DFT results

crystal  symmetry  case  functional  remark  surface energy [J/m2]  lab value
tantalum niobium carbide (TaNbC)  P3m1  (112̄0) face, slab thickness = 7.8 Å  rev-vdW-DF2  doubtful: it includes the strain energy of another functional's geometry  3.58  -
WMo₆ intermetallic  C2/m  (110) face, slab thickness = 8.7 Å  EAM (force field)  -  2.43  -
W2Mo3  C2/m  (100) surface, 12.9 Å film  r2SCAN meta-GGA  doubtful: it includes the strain energy of another functional's geometry  3.21  -
alpha-Ti₃Au  -  (111) face, slab thickness = 7.0 Å  GGA-PBE  -  1.79  -
covellite copper(II) sulphide  P6₃/mmc  (0001) face, slab thickness = 21.6 Å  PET-MAD-S 1.6 (machine-learned potential)  -  0.69  -
alpha-cristobalite-like carbon dioxide  P4₁2₁2  (001) face, slab thickness = 7.0 Å  GGA-PBEsol  -  -0.45  -
WGeSi  I4mm  (110) face, slab thickness = 6.9 Å  rev-vdW-DF2  doubtful: it includes the strain energy of another functional's geometry  2.15  -
cobalt zirconium silicide (Co₂ZrSi₂)  I4/mmm  (100) face, slab thickness = 7.4 Å  SevenNet-l3i5 (machine-learned potential)  -  2.15  -
manganosite (manganous oxide)  -  (001) face, slab thickness = 11.1 Å  MACE-MPA-0 (machine-learned potential)  not the ground state  0.61  -
magnesium telluride  P6₃mc  (101̄0) face, slab thickness = 8.0 Å  GGA-PBE  -  0.33  -
GeSiO₄  Cmmm  (100) face, slab thickness = 15.3 Å  RPBE  doubtful: it includes the strain energy of another functional's geometry  0.79  -
beta-bismuth sesquioxide  -  (001) face, slab thickness = 8.3 Å  GGA-PBEsol  -  0.67  -
AlGa₂PAs₂  P3m1  (112̄0) face, slab thickness = 5.9 Å  DFT-LDA  doubtful: it includes the strain energy of another functional's geometry  0.94  -
osbornite (titanium(III) nitride)  -  (110) face, slab thickness = 4.5 Å  PW91  doubtful: it includes the strain energy of another functional's geometry  2.81  -
PtSeTe  P3m1  (112̄0) face, slab thickness = 7.8 Å  GGA-PBE  doubtful: it includes the strain energy of another functional's geometry  0.80  -
Cu₃Al₂ intermetallic  C2/m  (001) face, slab thickness = 8.6 Å  GGA-PBEsol  doubtful: it includes the strain energy of another functional's geometry  1.93  -
ilmenite potassium metaantimonate  -  (101̄1) face, slab thickness = 13.6 Å  r2SCAN+D3(BJ)  doubtful: it includes the strain energy of another functional's geometry  0.90  -
tungsten molybdenum carbide (WMoC)  Pna2₁  (010) face, slab thickness = 12.2 Å  GGA-PBEsol  doubtful: it includes the strain energy of another functional's geometry  3.41  -
barium strontium zirconium oxide (BaSrZr₂O₆)  I4̄2m  (100) face, slab thickness = 8.8 Å  PET-OMAD-S (machine-learned potential)  -  1.18  -
hafnium tin sulfide (HfSnS₄)  Imma  (110) face, slab thickness = 7.7 Å  GGA-PBEsol  -  0.46  -
magnesium zinc oxide (MgZnO₂)  P6̄m2  (112̄0) face, slab thickness = 3.5 Å  GGA-PBEsol  -  1.11  -
gallium aluminum sulfide (GaAlS₃)  Cm  (010) face, slab thickness = 7.2 Å  GGA-PBEsol  -  0.38  -
Si₃C  P3m1  (112̄0) face, slab thickness = 6.7 Å  r2SCAN meta-GGA  -  0.76  -
rhombohedral elemental bismuth  R3̄m  (101̄1) face, slab thickness = 7.6 Å  PET-OMAD-S (machine-learned potential)  -  0.28  Bi (phase not stated): mean surface energy 0.5 J/m² (513 K)
GaIn₂SbAs₂  P3m1  (112̄0) face, slab thickness = 6.6 Å  GGA-PBE  -  0.47  -
MnP-type nickel monosilicide  -  (001) face, slab thickness = 11.0 Å  GGA-PBEsol  -  2.14  -
ZrHf₂CN₂  I4/mmm  (001) face, slab thickness = 20.8 Å  GGA-PBEsol  doubtful: it includes the strain energy of another functional's geometry  1.49  -
Ga₂NAs  P3m1  (112̄0) face, slab thickness = 3.6 Å  RPBE  doubtful: it includes the strain energy of another functional's geometry  0.01  -
Al₂B₃N₅  C2  (100) face, slab thickness = 9.4 Å  GGA-PBEsol  -  2.43  -
wurtzite aluminium nitride  -  (101̄0) face, slab thickness = 13.5 Å  PET-OMAD-S (machine-learned potential)  -  2.25  -
ScAlN2  P4/mmm  (110) surface, 10.7 Å film  DFT-LDA  doubtful: it includes the strain energy of another functional's geometry  1.31  -
Cd3Hg3S3TeSe2  P31m  (10-10) surface, 12.8 Å film  GGA-PBEsol  -  0.23  -